Calculated properties

## Hf2Te3 (space group P63/mmc)
r²SCAN+rVV10, from the Fermi surface results
average plasma frequency: 1.57 eV

## ZrIn (space group P4/mmm, tetragonal)
r²SCAN, from the Fermi surface results
average plasma frequency: 5.05 eV

## NbAu3 (space group I4/mmm)
r²SCAN+rVV10, from the Fermi surface results
average plasma frequency: 4.14 eV

## CuIn2Se4 (space group I-4)
r²SCAN, from the Fermi surface results
average plasma frequency: 2.47 eV

## ScNi2Si2 (space group I4/mmm, tetragonal)
r²SCAN, from the Fermi surface results
average plasma frequency: 5.12 eV

## Sc3C (space group C2/m, monoclinic)
r²SCAN, from the Fermi surface results
average plasma frequency: 2.02 eV

## YSi2 (space group P6/mmm)
r²SCAN, from the Fermi surface results
average plasma frequency: 7.12 eV

## Y3Ga3Si (space group Imm2, orthorhombic)
r²SCAN, from the Fermi surface results
average plasma frequency: 3.21 eV